We ran HISS on an O vacancy near the interface of HfO2/SiO2 on Si(110) (1.9 Å into the amorphous SiO2 from interface 1, the upper (110) face of Si against SiO2, at a site bonded to 2 Si, Fermi level at the VBM of Si, against O2 molecules) (remark: one site in one model; a nearby site is lower; a lower state of another sort isn't counted; not checked against measurements) and found that its formation energy (charge +1) is 5.87 eV. When one O2 molecule on free-standing graphene containing a divacancy with 4 N atoms substituted at its rim (at the penetration transition state) is calculated with rev-vdW-DF2 on r²SCAN+rVV10 geometries (remark: the gas bonds to the opening on its way, and may stay there; the molecule splits and forms again on the way; the molecule can also react with the sheet), the net spin moment is 2 μB. When the etch step CH2F2(g) → CH2F (on 1 Al and 1 O) + F (on 1 Al) (CH2F2 breaking its C-F bond) on bare (1-102)-oriented α-Al2O3 surface (cell area 1.22 nm²) is calculated with HSE06-D3(BJ)//r²SCAN+rVV10 (remark: not checked against measurements), the adsorption energy before reaction (negative if bound) is -0.79 eV and the reaction energy (from the separated reactants to the product) is -1.86 eV. We ran HISS on the Nb_Hf-H_i complex in monoclinic hafnium oxide (total spin moment of 0 μB in the +2 charge state and 1 μB in the +1 charge state, with a metastable structure in the +1 charge state) (remark: the pair isn't bound at some charges; such values missed their lab check) and found that its emission width at 0 K (electron capture at charge +2) is 0.61 eV. We ran RPBE//rev-vdW-DF2 on the dissociation of adsorbed CHCF into adsorbed CCF and H on Ir(100) and found that its activation barrier from the adsorbed reactant is 1.18 eV and its energy of the transition state relative to the gas-phase reactant is -2.46 eV. We ran PBEsol on r²SCAN+rVV10 geometries on a zero-bias MIM junction of FE HfO2(111) (Pca2_1) with Ru(0001) on both sides (10-cation-layer monodomain film, sharp interfaces, hcp Ru electrodes strained to the film lattice, P referenced to cubic fluorite) (remark: the same calculation in r2SCAN+rVV10 missed its lab check; includes any change in the interface's bonding) and found that its change in the electron barrier on polarization switching (pointing away from the electrode minus toward it) is -0.26 eV. When a neutral N atom on Si's site in bromine-passivated silicon (001) surface with 2×1 periodicity (2.36 nm² supercell) is calculated with r²SCAN+rVV10 (remark: includes a rearrangement of the surface; the dopant has lost some of that site's bonds), the mean length of the N atom's bonds to the host (in the top atomic layer) is 1.80 Å and the mean length of the N atom's bonds to the host (in the second atomic layer) is 1.81 Å. When an ordered monolayer of the phosphonic acid C6H7O3P (R-PO(OH)2 → RPO3H* + ½ H2, R = phenyl) on clean nickel (111) surface (packing density 3.85 molecules/nm², 2 per supercell) is calculated with optB88-vdW on rev-vdW-DF2 geometries (remark: not checked against measurements; noisy by about 0.05 eV), the work function of the uncoated surface is 5.39 eV. We ran TASK on r²SCAN+rVV10 geometries on a ferroelectric Pca2_1 Hf0.5Zr0.5O2(001) film sandwiched between Ti-terminated TiN(111) electrodes under short-circuit conditions (8 cation planes thick, ordered alloy, rock-salt TiN strained to fit the film, abrupt single-domain model, polarization counted from cubic fluorite, with 1/2 O added for each outermost cation at its top interface) (remark: not checked against measurements; electrons in the film probably pin an interface's barrier; such voltages were far off in lab checks, mostly with the wrong sign) and found that its built-in voltage (top electron barrier minus bottom, at zero displacement field) is -0.07 V. When the reaction MoCp2Cl2* → MoCpCl2* + (Cp)* on Mo(110) precovered with 3.4 C2H5 per nm² (supercell area of 1.75 nm²) is calculated with rev-vdW-DF2 (remark: this method missed its lab check on clean surfaces' barriers; any barrier to entering the layer is left out; only an estimate, as no saddle converged), the energy of the transition state relative to the gas-phase reactant is -1.48 eV. We ran optB88-vdW on rev-vdW-DF2 geometries on an ordered monolayer of the silanetriol C11H27NO3Si (O-H* + R-Si(OH)3 → O-Si(OH)2R* + H2O, R = 11-aminoundecyl) on β-Si3N4(0001) terminated with 6.0 OH nm⁻² and 6.0 NH nm⁻² (packing density 4 molecules/nm², 2 per supercell) (remark: this kind of calculation missed its lab check; such changes were mostly too negative; the silanes aren't cross-linked) and found that its change in work function on coating (the step in the vacuum level, with no band bending) is -1.23 eV. We ran B3LYP-D4/C-PCM on the Si(OH)2F-GeH3 cluster model of SiGe at the third transition state of silicon–germanium bond scission by OH⁻ in water (3 further explicit waters, etchant at 1 mol/L, associative path; at this point: H transfer) and found that its Si-Ge distance (bond to the leaving group) is 4.104 Å and its magnitude of the imaginary frequency is 1365 cm-1. We ran RPBE on rescaled r²SCAN geometries on one O atom captured by the Ti monovacancy in titanium carbide (TiC) (space group Fm-3m) (remark: not checked against measurements; the lone vacancy reconstructs, with host C displaced off the lattice sites) and found that its log10 of the vacancies per host atom needed to trap half of the O (100 °C) is -45.2, its log10 of the vacancies per host atom needed to trap half of the O (400 °C) is -24.9 and its log10 of the vacancies per host atom needed to trap half of the O (800 °C) is -15.5. When the reaction H2O* + O* → 2 OH* on Rh(111) precovered with 11.9 O per nm² (1.01 nm² cell) is calculated with RPBE//rev-vdW-DF2 (remark: the layer rearranges into a higher form than its reference, and a lower one may exist), the activation barrier from the separately adsorbed reactants is 0.90 eV, the reverse activation barrier from the separately adsorbed products is 0.10 eV and the energy of the transition state less that on the clean surface, both relative to the gas is 1.64 eV. We ran LC-ωPBE-D3(BJ)/SMD//B3LYP-D4 on cleavage of the Si(OH)2-Si back bond (the Si-Si bond) by water with H3PO4 as helper on an edge of a ten-atom Si cluster capped with H, representing a Si(100) face, in aqueous solution (explicit solvation by 3 further H2O, 1 mol dm⁻³ etchant, by an associative mechanism) (remark: this method missed its lab check) and found that its Gibbs energy of the product complex relative to the separated reactants (25 °C) is -52.6 kJ/mol. When the reactant complex of the gas-phase protolysis Ir(OH)2F4 + H2O → Ir(OH)3F3 + HF (quartet) is calculated with ωB97X-D3(BJ), the entropy at 298 K and 1 bar relative to the separated reactants is -135.3 J/(mol K), the H-O distance (additional bond between the two reactants) is 1.54 Å, the H-O Mayer bond order (additional bond between the two reactants) is 0.21, the total Hirshfeld charge on the first reactant's atoms is -0.16 e and the net spin population on the first reactant's atoms is 2.99. When the reaction O-Mn(C5H5)* + N2H4 → O-Mn(NHNH2)* + CpH (co-reactant's ligand exchange; following O-H* + MnCp2 → O-Mn(C5H5)* + CpH; the grafted Mn is bonded to one O and one OH of the surface) on hydroxylated α-cristobalite SiO2(101) with 4.9 single silanols per nm² (1.63 nm² supercell) is calculated with rev-vdW-DF2//r²SCAN+rVV10 (remark: r2SCAN+rVV10 missed its lab check on barriers; the reference surface isn't in its lowest form), the activation barrier (from the adsorbed state) is 0.91 eV and the transition-state energy (relative to the separated reactants) is -0.03 eV. When the ligand transfer F* + PCl3 → Cl* + PFCl2, which hands Cl to a top Zn atom (originally bonded to 4 F and 1 O) on fluorinated ZnO(10-10) in the wurtzite structure, 11.9×10¹⁴ F/cm² (1.34 nm² supercell) is calculated with RPBE//r²SCAN+rVV10 (remark: not checked against measurements; the product has a lower form; the surface is metastable, as it has a lower form), the reaction energy (from the separated reactants to the separated products) is 0.64 eV and the desorption energy of the gaseous product is -0.43 eV. When a wurtzite Al0.67Sc0.33N(0001) film sandwiched between two Mo(110) electrodes under short-circuit boundary conditions (8 cation planes thick, ordered alloy with zigzag chains of the rarer cation, bcc Mo strained to fit the film, single domain, with Si in place of all the outermost cations at its top interface) is calculated with LDA on r²SCAN+rVV10 geometries (remark: not checked against measurements; an interface reacted), the difference between the polarities in the two interfaces' mean electron barrier (polarized up minus down) is 0.45 eV and the energy difference between the polarities (polarized up minus down) is -0.36 J/m². We ran PBEsol on rescaled r²SCAN geometries on a free-standing (111) slab, 0.39 nm thick, of hafnium nitride (HfN) (space group Fm-3m) (conduction along [1-21] at 300 K, 3 layers of atoms, each face ending in hafnium) (remark: not checked against measurements) and found that its ballistic conductance per width is 7.27 G₀/nm, its ballistic conductance per cross-sectional area is 1.45 ×10¹⁵ S/m², its ratio to the bulk's ballistic conductance per area is 1.23, its ratio to the bulk's conductivity (at the same constant relaxation time) is 0.503 and its share of the ballistic conductance in the majority spin channel is 41 %. We ran HISS on interstitial O near the interface of amorphous HfO2 on amorphous In3GaZn2O8 (4.3 Å into the amorphous In3GaZn2O8 from interface 2, bonded to 2 In + 2 Zn at charge +2, bonded to 3 In + 1 Zn at charge -2, Fermi level at the VBM of amorphous In3GaZn2O8, against O2 molecules) (remark: one site in one model; not checked against measurements) and found that its formation energy (charge 0) is 1.06 eV. We ran one-shot HSE06 on r²SCAN+rVV10 orbitals and geometries on an unsupported 6-cation-layer ZrO2 (001) slab cleaved from the monoclinic P21/c phase ((2×1) surface supercell, unpassivated, 1 Nb_Zr + 1 N_O per 54 Å², dopants in the top cation layer) (remark: not checked against measurements; the k-mesh can miss a band edge) and found that its ionisation energy (face near the dopants) is 8.14 eV, its ionisation energy (far face) is 8.43 eV, its electron affinity (face near the dopants) is 3.22 eV, its electron affinity (far face) is 3.50 eV and its computed band gap (counting any surface states) is 4.92 eV. We ran PBEsol at r²SCAN's lattice on Li on Zn's site in InGaZnO4 (space group P2/m) (Ga and Zn ordered in rows, charge -1, Cs symmetry) and found that its mean distance from Li to 4 O neighbours (for the defect's Li) is 1.980 Å. When an In atom (bonded to 5 O; 3.81 Å from the defect) at an O vacancy holding two H (charge +2; as one H on metal and a hydroxyl; the missing O was bonded to 2 In and 1 Ga; nearest metals Ga at 1.8 Å, In at 2.3 Å, In at 2.4 Å, Zn at 3.4 Å and Zn at 3.7 Å) in In-Ga-Zn oxide (amorphous, 5:1:6 metal atomic ratio) is calculated with r²SCAN (remark: such values missed their lab check, which had only other elements; a learned potential made the glass), the quadrupole coupling C_Q of ¹¹⁵In is 323 MHz and the field-gradient asymmetry η is 0.36. When the recoil ejection of SiH2 from the surface of Si(110) with one H on every top Si atom and 1.6 per nm² of further H added (outward momentum normal to the surface imparted to the entire SiH2 moiety, attached via 2 Si–Si bonds with its Si lying 1.30 Å beneath the topmost atom, 1.25 nm² simulation cell, 0 K) is calculated with r²SCAN (remark: this method missed its lab check on differences between elements' cohesive energies), the frozen-atom removal energy (to take neutral SiH2 far away with every atom frozen) is 5.29 eV. We ran HISS on extra O atom at an interstitial site near the amorphous HfO2/amorphous In2O3 interface (in amorphous In2O3, 1.0 Å from interface 1, coordinated by 1 Hf and 2 In in charge state +2 and by 2 Hf and 2 In in charge state -2) (remark: one site in one model; the defect moves or rebonds away from this site; not converged with the cell's size; its depth differs with its charge; the same calculation in HSE06 missed its lab check) and found that its effective correlation energy U (charge 0) is 1.72 eV and its effective correlation energy U (charge -1) is -1.13 eV. When Cr_Al in zinc-blende aluminum arsenide (space group F-43m) (minimum-energy configuration at every charge state) is calculated with DD-r²SCAN (remark: not checked against measurements), the transition level above valence band (0/-1) is 1.19 eV, the pressure coefficient of the transition level's height above the valence band (0/-1) is 21 meV/GPa and the pressure coefficient of the transition level's depth below the conduction band (0/-1) is -39 meV/GPa. When a single W adatom on one pseudomorphic layer of Ru grown on Cu(111) is calculated with GGA-PBEsol (remark: the same calculation in r2SCAN+rVV10 missed its lab check on metal adatoms; the adatom is metastable, as it's lower once it enters or rearranges the surface; the adatom is partly embedded, or the surface buckles under it; the added element's arrangement is assumed), the adsorption energy from the free atom (negative if bound) is -8.553 eV. When a vacancy on the Ga site near the interface of SiO2 on both polar surfaces of Al0.25Ga0.75N (1.2 Å into the Al0.25Ga0.75N from interface 2, the N face, (000-1), of Al0.25Ga0.75N against SiO2, at a site bonded to 4 N, Fermi level at the VBM of Al0.25Ga0.75N, against α-Ga) is calculated with HISS (remark: one site in one model; the defect moves or rebonds away from this site; includes a wider rearrangement of the stack; not converged with the cell's size; a hybrid's energy for a metal is a doubtful reference; not checked against measurements), the formation energy (charge +4) is -0.10 eV and the formation energy (charge +3) is 0.47 eV. When the reaction NH3(g) → N(surface) + 3/2 H2(g) on clean CoSi2(111) (Si-Co-Si trilayer at the surface) after uptake of 3.6 N/nm² (1.10 nm² supercell) is calculated with RPBE//r²SCAN+rVV10 (remark: not checked against measurements; a rebuilt layer, which a real surface needn't reach; this coverage is unstable against its neighbours, or a lower structure was missed), the mean reaction energy (from zero up to this coverage) is 0.95 eV. We ran optB88-vdW//rev-vdW-DF2 on SiH2CH3 adsorbed on the F-precovered (16.9 nm⁻²), Si-terminated (112) surface of tetragonal WSi2 (supercell area of 1.24 nm²) (remark: the same calculation in rev-vdW-DF2 missed its lab check on clean surfaces; the surface itself rearranges; the layer rearranges into a lower form than its reference; an adsorbed state may be short-lived; the layer has a lower arrangement that the search missed; may include a further rebuilding of the surface) and found that its change in adsorption energy from the clean surface (positive if weaker) is 1.07 eV. We ran HISS on a Ga-site vacancy with H added, near the interface of Al2O3 on GaN(0001) (distance from interface 1 3.4 Å, within GaN, (0001) Ga-face in contact with Al2O3) (remark: one site in one model; a metastable level in HSE06; the defect moves or rebonds away from this site; includes a wider rearrangement of the stack; the same calculation in HSE06 missed its lab check) and found that its transition level above valence band of GaN (+3/+2) is 2.07 eV and its transition level above valence band of GaN (+2/+1) is 2.48 eV.